Calculated properties

When Hg2Mg (#139) (r2SCAN structure) is calculated with r2SCAN + Boltzmann transport with a constant mean free path (remark: not checked against measurements), the orbital contribution to the transverse MR ratio (3-axis avg., B·λ = 100 T·nm) is 1.8 %, the orbital contribution to the transverse MR ratio (3-axis avg., B·λ = 1000 T·nm) is 44 %, the orbital Δρ_∥/ρ_0 averaged over three axes at Bℓ = 100 T·nm is 1.0 % and the orbital Δρ_∥/ρ_0 averaged over three axes at Bℓ = 1000 T·nm is 19 %. We ran HSE06 + Boltzmann transport with a constant mean free path on HfP2 (#62) (r2SCAN structure, axes b < a < c) (remark: not checked against measurements) and found that its orbital contribution to the transverse MR ratio (3-axis avg., B·λ = 100 T·nm) is 3.1 %, its orbital contribution to the transverse MR ratio (3-axis avg., B·λ = 1000 T·nm) is 87 %, its orbital Δρ_∥/ρ_0 averaged over three axes at Bℓ = 100 T·nm is 1.7 % and its orbital Δρ_∥/ρ_0 averaged over three axes at Bℓ = 1000 T·nm is 25 %. When Ru7Lu4Ge6 (#229) (r2SCAN structure) is calculated with r2SCAN + Boltzmann transport with a constant mean free path (remark: not checked against measurements), the orbital contribution to the transverse MR ratio (3-axis avg., B·λ = 100 T·nm) is 4.0 %, the orbital contribution to the transverse MR ratio (3-axis avg., B·λ = 1000 T·nm) is 78 %, the orbital Δρ_∥/ρ_0 averaged over three axes at Bℓ = 100 T·nm is 2.2 % and the orbital Δρ_∥/ρ_0 averaged over three axes at Bℓ = 1000 T·nm is 21 %. We ran LAK + Boltzmann transport with a constant mean free path on PbZr2C (#194) (r2SCAN structure) (remark: not checked against measurements) and found that its orbital contribution to the transverse MR ratio (3-axis avg., B·λ = 100 T·nm) is 1.4 %, its orbital contribution to the transverse MR ratio (3-axis avg., B·λ = 1000 T·nm) is 37 %, its orbital Δρ_∥/ρ_0 averaged over three axes at Bℓ = 100 T·nm is 0.73 % and its orbital Δρ_∥/ρ_0 averaged over three axes at Bℓ = 1000 T·nm is 12 %. When LaNi4Si (Cmmm) (r2SCAN structure, axes c < a < b) is calculated with PBEsol + Boltzmann transport with a constant mean free path (remark: not checked against measurements), the orbital contribution to the transverse MR ratio (3-axis avg., B·λ = 100 T·nm) is 1.6 %, the orbital contribution to the transverse MR ratio (3-axis avg., B·λ = 1000 T·nm) is 42 %, the orbital Δρ_∥/ρ_0 averaged over three axes at Bℓ = 100 T·nm is 1.0 % and the orbital Δρ_∥/ρ_0 averaged over three axes at Bℓ = 1000 T·nm is 25 %. We ran r2SCAN + Boltzmann transport with a constant mean free path on TlCu6S4 (I4/mmm) (r2SCAN structure) (remark: not checked against measurements) and found that its orbital contribution to the transverse MR ratio (3-axis avg., B·λ = 100 T·nm) is 3.0 %, its orbital contribution to the transverse MR ratio (3-axis avg., B·λ = 1000 T·nm) is 96 %, its orbital Δρ_∥/ρ_0 averaged over three axes at Bℓ = 100 T·nm is 0.92 % and its orbital Δρ_∥/ρ_0 averaged over three axes at Bℓ = 1000 T·nm is 24 %. We ran HSE06 + Boltzmann transport with a constant mean free path on orthorhombic NiTiSi (#62) (r2SCAN structure, axes b < a < c) (remark: not checked against measurements) and found that its orbital contribution to the transverse MR ratio (3-axis avg., B·λ = 100 T·nm) is 4.7 %, its orbital contribution to the transverse MR ratio (3-axis avg., B·λ = 1000 T·nm) is 150 %, its orbital Δρ_∥/ρ_0 averaged over three axes at Bℓ = 100 T·nm is 1.0 % and its orbital Δρ_∥/ρ_0 averaged over three axes at Bℓ = 1000 T·nm is 15 %. We ran PBEsol + Boltzmann transport with a constant mean free path on naldrettite (Pd2Sb) (r2SCAN structure, axes a < c < b) (remark: not checked against measurements) and found that its orbital contribution to the transverse MR ratio (3-axis avg., B·λ = 100 T·nm) is 2.6 %, its orbital contribution to the transverse MR ratio (3-axis avg., B·λ = 1000 T·nm) is 86 %, its orbital Δρ_∥/ρ_0 averaged over three axes at Bℓ = 100 T·nm is 1.0 % and its orbital Δρ_∥/ρ_0 averaged over three axes at Bℓ = 1000 T·nm is 20 %. When Pt2PbO4 (#2) (r2SCAN structure, axes a < b < c) is calculated with HSE06 + Boltzmann transport with a constant mean free path (remark: not checked against measurements), the orbital contribution to the transverse MR ratio (3-axis avg., B·λ = 100 T·nm) is 1.8 %, the orbital contribution to the transverse MR ratio (3-axis avg., B·λ = 1000 T·nm) is 41 %, the orbital Δρ_∥/ρ_0 averaged over three axes at Bℓ = 100 T·nm is 0.83 % and the orbital Δρ_∥/ρ_0 averaged over three axes at Bℓ = 1000 T·nm is 19 %. When LaGaBi2 (P6/mmm) (r2SCAN structure) is calculated with HSE06 + Boltzmann transport with a constant mean free path (remark: not checked against measurements; without dispersion, so weakly bound layers or chains may lie too far apart), the orbital contribution to the transverse MR ratio (3-axis avg., B·λ = 100 T·nm) is 11 %, the orbital contribution to the transverse MR ratio (3-axis avg., B·λ = 1000 T·nm) is 190 %, the orbital Δρ_∥/ρ_0 averaged over three axes at Bℓ = 100 T·nm is 5.8 % and the orbital Δρ_∥/ρ_0 averaged over three axes at Bℓ = 1000 T·nm is 65 %. When AgRbF3 (#140) (r2SCAN structure) is calculated with r2SCAN + SOC + Boltzmann transport with a constant mean free path (remark: not checked against measurements), the orbital contribution to the transverse MR ratio (3-axis avg., B·λ = 100 T·nm) is 1.3 %, the orbital contribution to the transverse MR ratio (3-axis avg., B·λ = 1000 T·nm) is 40 %, the orbital Δρ_∥/ρ_0 averaged over three axes at Bℓ = 100 T·nm is 0.64 % and the orbital Δρ_∥/ρ_0 averaged over three axes at Bℓ = 1000 T·nm is 13 %. When Zr5AlSb3 (P63/mcm) (r2SCAN structure) is calculated with r2SCAN + SOC + Boltzmann transport with a constant mean free path (remark: not checked against measurements), the orbital contribution to the transverse MR ratio (3-axis avg., B·λ = 100 T·nm) is 4.7 %, the orbital contribution to the transverse MR ratio (3-axis avg., B·λ = 1000 T·nm) is 110 %, the orbital Δρ_∥/ρ_0 averaged over three axes at Bℓ = 100 T·nm is 2.1 % and the orbital Δρ_∥/ρ_0 averaged over three axes at Bℓ = 1000 T·nm is 21 %.